Simulation summary

compound  space group  case  functional  theoretical E$_{g}$ [eV]  experimental value
Zr$_{4}$Zn$_{2}$S  #12  -  DFT (LDA)  0.0  -
Sr$_{2}$MgS$_{3}$  #164  (10$\bar{1}$0) surface, 7.0 Å film  hybrid DFT (HSE06)  3.0  -
MoSeTe  #186  ultrathin sheet, 4 layers  sX-LDA  0.0  -
IrSn2  Fm-3m  (311) surface, 3.8 Å film  HSEsol  0.0  bulk IrSn2 (Fm-3m): band gap = 0 eV (a metal, no gap)
V$_{3}$Cu  #65  -  r2SCAN+D3(BJ)  0.0  -
Ta$_{2}$V$_{3}$W  #166  -  DFT (LDA)  0.0  -
CoCuAl3  R3m  (11-20) surface, 6.8 Å film  DFT (r2SCAN)  0.0  -
Ta$_{3}$W$_{2}$Mo$_{3}$  #71  (100) surface, 6.4 Å film  hybrid DFT (HSE06)  0.0  -